Simulation summary

At the DFT (r2SCAN) level, the (011) surface of MnVO4 [C2/c] (remark: on (011), C next to Mn, H to Mn and O) shows a barrier to splitting gaseous CH4 in the try's functional of 0.84 eV, a barrier to splitting adsorbed CH4 in the try's functional of 1.08 eV and a transition-state energy for splitting CH4 in the try's functional of 0.84 eV.